Simulation summary

- Ag (single atom) / free-standing pristine 1L GaS: rev-vdW-DF2 on r²SCAN+rVV10 geometries (remark: the same calculation in r2SCAN+rVV10 missed its lab check) E_bind at the most favourable binding site, free-atom reference, positive when bound 0.47 eV, E_TS (through-sheet penetration, free atom = 0) 0.87 eV
- isolated Co atom on defective free-standing ML 1T-TiS2 (one V_S, upper S sublayer): HSE06+rVV10 on r²SCAN+rVV10 geometries (remark: the same calculation in r2SCAN+rVV10 missed its lab check) E_bind at the most favourable binding site, free-atom reference, positive when bound 2.54 eV, E_TS (through-sheet penetration, free atom = 0) -2.11 eV, most favorable site energy, adatom on the perfect sheet as reference 0.67 eV, transition-state energy for passing through the sheet, relative to an adatom on the pristine sheet 1.11 eV